DFT results

PBEsol predicts that ScC2 (space group #191) (at the lattice parameters of ScB2) has an average nearest-neighbor distance of 2.039 Å and a mean bond length between the C site and its 3 nearest neighbours of 1.805 Å.

r²SCAN gives InGaAlP3 (space group #25) (at the lattice parameters of InGaAlAs3) an average nearest-neighbor distance of 2.482 Å and a mean bond length between the P site and its 4 nearest neighbours of 2.520 Å.

r²SCAN predicts that YInGa2N4 (space group I-4) (-3.6% biaxial strain in the (001) plane, other dimensions held) has an average nearest-neighbor distance of 1.976 Å, a shortest In–X distance (X in the first shell) of 2.125 Å and a maximum distance from In to its first-shell neighbors of 2.125 Å.

r²SCAN gives Sr4Bi2O (space group #139) (at the lattice parameters of Ca4Bi2O) an average nearest-neighbor distance of 2.707 Å and a mean distance between the Sr site and its first-shell neighbors of 2.498 Å.

r2SCAN+rVV10 predicts that Hf3Pt2SSe9 (space group #156) (uniaxially strained by +1% along [1-100], zero transverse strain) has an average nearest-neighbor distance of 2.590 Å, a shortest Hf–X distance (X in the first shell) of 2.552 Å and a maximum distance from Hf to its first-shell neighbors of 2.686 Å.

r²SCAN predicts that ScCu2NiB (space group P4/mmm) (on the lattice of ScIr2NiB) has an average nearest-neighbor distance of 2.171 Å and a mean bond length between the Cu site and its 2 nearest neighbours of 2.056 Å.

r²SCAN gives Al5N2P3 (space group #44) (at the lattice parameters of Al5N2As3) an average nearest-neighbor distance of 2.099 Å and a mean bond length between the P site and its 4 nearest neighbours of 2.376 Å.

r²SCAN gives Lu8Si5C (space group I-4) (on the lattice of Sc8Si5C) an average nearest-neighbor distance of 2.572 Å and a mean distance between the Lu site and its first-shell neighbors of 2.894 Å.

r²SCAN gives Ba2Zn2SiPb (space group P-6m2) (+0.75% shear strain between [1-100] and [11-20]) an average nearest-neighbor distance of 2.933 Å, a shortest Si–X distance (X in the first shell) of 2.625 Å and a maximum distance from Si to its first-shell neighbors of 2.656 Å.

r²SCAN predicts that AlInGa2N2As2 (space group Pm) (+4.5% biaxial strain in the (001) plane, other dimensions held) has an average nearest-neighbor distance of 2.170 Å, a shortest Ga–X distance (X in the first shell) of 1.989 Å and a maximum distance from Ga to its first-shell neighbors of 2.087 Å.

r²SCAN gives CsTlCu2Br3Cl (space group #1) (+2.4% equibiaxial strain in (001), other strain components zero) an average nearest-neighbor distance of 2.486 Å, a shortest Cl–X distance (X in the first shell) of 2.126 Å and a maximum distance from Cl to its first-shell neighbors of 2.126 Å.

HSE06 gives Ga3Al2BP6 (space group #156) (at the lattice parameters of Ga3Al2BAs6) an average nearest-neighbor distance of 2.345 Å and a mean distance between the P site and its first-shell neighbors of 2.403 Å.

r²SCAN gives In3Ga2AlP6 (space group C222) (on the lattice of In3Ga2AlAs6) an average nearest-neighbor distance of 2.515 Å and a mean bond length between the P site and its 4 nearest neighbours of 2.551 Å.

r2SCAN+D3(BJ) predicts that AlBiSe (space group #11) (uniaxially strained by +2.4% along [010], zero transverse strain) has an average nearest-neighbor distance of 2.537 Å, a shortest Se–X distance (X in the first shell) of 2.445 Å and a maximum distance from Se to its first-shell neighbors of 2.502 Å.

PBEsol predicts that hcp Co (applied [1-100]–[0001] shear of +4.5%) has an average nearest-neighbor distance of 2.391 Å, a shortest Co–X distance (X in the first shell) of 2.391 Å and a maximum distance from Co to its first-shell neighbors of 2.497 Å.

r²SCAN gives CdMgSSe (space group #160) (+1.5% equibiaxial strain in (0001), other strain components zero) an average nearest-neighbor distance of 2.538 Å, a shortest Cd–X distance (X in the first shell) of 2.581 Å and a maximum distance from Cd to its first-shell neighbors of 2.668 Å.